First-principles data

| Compound | Symmetry | Case | Functional | Result |
|---|---|---|---|---|
| GaTlCl6 | C2 | - | DD-r2SCANH | calculated direct gap E_g,dir 4.939 eV; median energy of optical excitations 10.92 eV |
| CCl3F3Si | C2/m | at 3 GPa | LDA | conduction-band effective mass 1.58 m_e |